HISS predicts that a Si dangling bond (backed by two Si and one Ge) with B in place of the Si near the interface of SiO2 on Si0.5Ge0.5(001) strained to Si (Si0.5Ge0.5 side of interface 2, d = 0.8 Å) (remark: one site in one model; shallow levels aren't counted) has a thermodynamically stable charge state for EF at the Si0.5Ge0.5 valence band maximum of 0.00 e and a q (EF at Si0.5Ge0.5 CBM) of -1 e.